DFT results

## TaSeS (R3m, no. 160)
r²SCAN results
formation energy per atom: -1.06 eV/atom

## LaTe₂ (P4/nmm, no. 129)
r²SCAN results
formation energy per atom: -1.62 eV/atom

## ScMo₂B₆ (C2/m, no. 12)
GGA-PBEsol results
formation energy per atom: -0.62 eV/atom

## Rb₂NaYSb₂ (P4̄m2, no. 115)
r2SCAN+rVV10 results
formation energy per atom: -0.83 eV/atom

## NaPd3 (R-3m)
r²SCAN results
formation energy per atom: -0.07 eV/atom

## (H3O)LiSeO4 (P1)
r²SCAN results
formation energy per atom: -1.12 eV/atom

## Ba₂LuAsO₆ (Fm3̄m, no. 225)
HSE results
formation energy per atom: -2.65 eV/atom

## CuTi₄N₃ (P6₃/mmc, no. 194)
r²SCAN results
formation energy per atom: -1.47 eV/atom

## Cs₂HfP₂ (Ibam, no. 72)
r2SCAN+rVV10 results
formation energy per atom: -0.87 eV/atom

## ScGe2 (Cmcm)
r²SCAN results
formation energy per atom: -0.57 eV/atom

## RbK₂BN₂ (I4/mmm, no. 139)
r²SCAN results
formation energy per atom: -0.53 eV/atom

## Tl₄SrHgS₄ (R3̄m, no. 166)
r2SCAN+rVV10 results
formation energy per atom: -0.75 eV/atom

## Ta2B2O7(C2O4) (Cm)
r2SCAN+rVV10 results
formation energy per atom: -2.31 eV/atom

## MgPb2H (P-3m1)
r²SCAN results
formation energy per atom: -0.02 eV/atom

## BaIn4Te (Cmcm)
r2SCAN+rVV10 results
formation energy per atom: -0.66 eV/atom

## K₄Li₅Au (I4/mmm, no. 139), nonmagnetic calculation
r²SCAN results
formation energy per atom: -0.10 eV/atom